DFT results

LDA gives Ti-doped polar orthorhombic Hf0.25Zr0.75O2 (Pca2₁) with Ti on 3.12% of cation sites (0 GPa, one Zr24Hf7TiO64 quasirandom supercell, lowest of the unconstrained ferroelectric switching paths found, 32 formula units) (remark: not checked against measurements; its saddle is one of uniform reversal) a polarization switching barrier of 41.6 meV per formula unit. r²SCAN predicts that F replacing O paired with an O vacancy (F_O–V_O) in alpha-BeO (minimum-energy configuration at every charge state) (remark: not checked against measurements) has a relaxation volume in charge state -1 with the Fermi level at the valence band maximum of 4.4 Å3, a relaxation volume for q = -1, E_F at the CBM of -3.5 Å3, a sensitivity of the defect formation energy to biaxial tensile strain in the (001) plane, charge state -1, electron chemical potential at the VBM of 39 meV/%, a dE_f/dε for uniaxial stress ∥ [100] (ε > 0 in tension, q = -1, E_F = E_VBM, min. over orientations) of 15 meV/% and a formation energy change per unit tensile strain under [100] uniaxial stress, highest value over orientations, q = -1, E_F at the valence band maximum of 15 meV/%. LAK on r2SCAN geometries gives In-site-doped InSb (F-43m) with 2.3×10²⁰ Si atoms per cm³ (1.56% of that sublattice) (ordered doping with neutral centers, lattice parameters constrained to undoped r2SCAN+rVV10 values, excluding spin-orbit coupling) (remark: not checked against measurements; the band is ill-defined at some k-points; the sampled k-points may miss some valleys) a height of the Fermi level above the conduction band bottom of 0.807 eV. HSE gives Ta replacing Hf paired with Zr replacing Hf (Ta_Hf–Zr_Hf) in monoclinic HfO2 (charge 0, spin 1/2, about C1 symmetry, nucleus: Hf with 7 O at 2.04 to 2.25 Å, 3.44 Å from the atom with the most spin) a Voronoi spin population of the atom of 0.007 electrons and a N_d↑ − N_d↓ in the atom's PAW sphere of 0.006 electrons. HISS gives V_Ga near the interface of SiO2 on the polar faces of GaN (3.3 Å into GaN from interface 1, Ga-polarity (0001) face of GaN touching SiO2, 4 bonds to N) (remark: one site in one model; a metastable level in HSE06; the defect moves or rebonds away from this site; a broken-symmetry spin state; the same calculation in HSE06 missed its lab check) a Fermi level position above the GaN VBM where the stable charge state changes between +2 and +1 of 0.78 eV. HSE06 (relaxed in HSE06) predicts that oxygen interstitial (O_i) in amorphous In-Zn oxide with In:Zn = 2:1 (at a site where it rests at charge 0 as a peroxide ion, with O bonded to In at 2.16 Å, In at 2.36 Å, In at 2.43 Å, In at 2.57 Å, and O bonded to In at 2.20 Å, In at 2.31 Å) (remark: a learned potential made the glass; not checked against measurements, and a related check on crystals missed; one site in one model; a lower form of another sort isn't counted) has an E_CBM - E(−/2−) of 1.10 eV and an E(−/2−) - E_VBM of 0.90 eV. HSE predicts that a V_O–NH complex near the a-SiO2/β-Ga2O3(-201) interface (depth 1.0 Å in β-Ga2O3 (from interface 1)) (remark: one site in one model; the passivant doesn't stay bonded at the defect; this method missed its lab check) has an A_iso(14N) of the atom with the highest spin population, q = +3 of 29.2 MHz. LC-ωPBE-D3(BJ)/SMD//B3LYP-D4 gives the aqueous cleavage of the Ge-Si bond of GeH2-Si on an edge of a ten-atom cage cut from silicon and capped with H, as on a (100) face, with Si elsewhere (a cluster model of SiGe) by water (microsolvated by 3 additional waters, in pure water, direct adduct-free channel) (remark: this method missed its lab check) a ΔG of the reactant complex vs. separated reactants (25 °C) of 15.3 kJ/mol, a relative Gibbs energy ΔG of the intermediate (bond cleaved, incoming group bound to the central atom, 25 °C, separated reactants as zero) of 176.2 kJ/mol and a Gibbs energy ΔG of the post-reactive complex relative to the reactants at infinite separation (25 °C) of 54.0 kJ/mol. HSE06 on r2SCAN geometries predicts that interstitial W in amorphous In2O3 (E_F − E_VBM = E_g/2) (remark: not checked against measurements; a learned potential made the glass; the cell was lower at charge +4 and +5, which isn't counted) has a preferred charge state of 6 e. HSE06 (partly with r2SCAN force constants) + T-matrix and Boltzmann transport gives P replacing Zn (P_Zn) in zinc-blende ZnSe in F-43m (charge state +1, free-carrier scattering neglected) (remark: the same calculation in r2SCAN missed its lab check on dopants that give free carriers; the defect's scattering is probably a little low; from a small supercell, whose images affect the defect strongly; rough, as an atom is too loosely held to be harmonic) a number density of defects degrading the 300 K lattice thermal conductivity by 10% of 1.9e+18 cm⁻³ and a number density of defects degrading the 300 K lattice thermal conductivity by 50% of 5.7e+19 cm⁻³. PBEsol on HSE06 geometries gives Ru replacing Ti (Ru_Ti) in tetragonal TiSrO3 in I4/mcm (charge +2, spin 1, about C1 symmetry, nucleus: O with 1 Ru at 1.91 Å, 1 Ti at 2.09 Å and 3 Sr at 2.75 to 2.79 Å, 1.91 Å from the atom with the most spin) (remark: some of the distortion may be the host's own) a ¹⁷O Fermi contact term of -1.96 MHz, a ¹⁷O anisotropic HFCC A_aniso (A∥ = A_iso + 2A_aniso) of 7.01 MHz, a ¹⁷O quadrupole coupling constant of -4.24 MHz and a Voronoi spin population of the atom of 0.188 electrons. LAK on r2SCAN geometries predicts that an H atom (neighbours In at 1.79 Å (which has 5 O), In at 1.84 Å (5 O); nearest O at 2.24 and 2.60 Å) at an O vacancy holding one H (charge -1; as H on metal; the missing O was bonded to 2 In and 1 Ga; nearest metals Ga at 1.6 Å, In at 1.9 Å, In at 2.4 Å, In at 3.1 Å and Ga at 3.1 Å) in amorphous In-Ga oxide (In:Ga = 2:1) (remark: such values missed their lab check, which had only other elements; a learned potential made the glass; metals trap two of the electrons, and in HSE06 such forms are almost never as stable as charge +1) has a C_Q(²H) of 0.068 MHz and a quadrupole asymmetry parameter η of 0.34. ωB97X-D3(BJ) gives the vapor-phase ligand metathesis of InF3 with TiCl4 giving InClF2 and TiCl3F an internuclear separation of the reacting In–F bond in the first reactant of 1.92 Å, a MBO of the reacting In–F bond in reactant 1 of 0.91, an atomic charge of In in the first reactant from Hirshfeld population analysis of 0.99 e, a bond distance d(Ti–Cl) (reactant 2, reacting bond) of 2.16 Å, a Ti–Cl Mayer bond order in the second reactant (reacting bond) of 1.20 and a q(Ti) (Hirshfeld, second reactant) of 0.42 e. r2SCAN-D4/SMD//B3LYP-D4 predicts that breaking of the Si–O bond in the SiO2 model compound SiF3-OSiH3 by ethanoic acid under aqueous conditions (plus 3 explicit H2O, etchant conc. 1 M, proceeding associatively) (remark: this method missed its lab check) has a ΔG of the reactant complex vs. separated reactants (25 °C) of 22.6 kJ/mol, a ΔG_TS1 relative to the sum of the isolated reactants (Si–O bond making, T = 25 °C) of 37.3 kJ/mol, a relative Gibbs energy of intermediate 1 (adduct, 25 °C, separated reactants = 0) of 8.1 kJ/mol, a G(TS2) − ΣG(isolated reactants) for the Si–O bond-forming step at 25 °C of 26.1 kJ/mol, a Gibbs free energy of the second intermediate (adduct) relative to the separated reactants at 25 °C of 9.9 kJ/mol and a ΔG(TS3, 2 H transfers) vs. separated reactants at 25 °C of 23.4 kJ/mol. rev-vdW-DF2 predicts that the reaction Ti(HCl)CpNCl* → TiCpNCl* + HCl* on N/Ti-terminated TiN(100) (remark: this method missed its lab check; no saddle was found on the path; a reactant or product has no intact minimum) has a barrier along the proposed path, relative to the adsorbed reactant of 0.21 eV. HSE06 on r2SCAN geometries (VASP) gives interstitial Na at the antiphase boundary on (110) in cubic GaAs in F-43m (with a lateral rigid-body translation from the ideal structure, +1 charge state, with respect to its preferred site in the bulk) (remark: not checked against measurements) a site energy ΔE with a coordination shell of 5 Ga and 5 As, 1.0 Å from the central plane of the planar defect of -0.034 eV and a site energy ΔE with a coordination shell of 4 Ga and 6 As, 3.0 Å from the central plane of the planar defect of -0.098 eV.